compound  space group  functional  computed direct gap Eg^dir [eV]
Na5RuO5  C2/m  HSE06  1.53